With r²SCAN, we obtain for a (100)-oriented La₂CP surface [P1, triclinic] (outermost layer La, subsurface La and CP) a work function of 2.43 eV.
With r2SCAN+rVV10, we obtain for a random alloy of CuAlₓGa₁₋ₓTe₂ (x = 0.75) [I4̄2d, tetragonal] an average first-neighbour Al–Te interatomic distance of 2.63 Å and an average first-neighbour Ga–Te interatomic distance of 2.64 Å.
With HSE, we obtain for Ca hopping between interstitial positions in AlAs (zinc-blende, q = +2) a three-dimensional diffusion barrier of 1.51 eV.
With HSE, we obtain for the (112) surface of CsSbClF3 [I-42m] (ending in half a plane of Cl over Cs, from the bulk band edges) a conduction band minimum below the vacuum level of 1.66 eV.
With r2SCAN+rVV10, we obtain for a (101)-oriented Hg₂ZnTe₃ surface [Cc, monoclinic] (outermost layer Te, subsurface Hg₂ZnTe, from the bulk band edges) an ionization energy of 5.12 eV.
Calculations on C on Si's site next to Zr on Si's site in alpha-quartz SiO2 [P3221] with HSE (remark: C_Si–Zr_Si(-2) has rearranged away from the named sites; the host may rearrange around C_Si–Zr_Si(-2)) yield an E(-/2-) - E_VBM of 6.76 eV and an E_CBM - E(-/2-) of 1.03 eV.
Calculations on the (0001) surface of Ba2MnB6O12 [R-3] (ending in Ba over B3O6) with r2SCAN+U yield a surface energy γ of 0.53 J/m^2.
With r²SCAN, we obtain for a (100)-oriented SrMgSi₂P₄ surface [I4̄, tetragonal] (outermost layer P, subsurface P and SrMgSi₂, from the bulk band edges) a conduction band minimum below the vacuum level of 4.09 eV.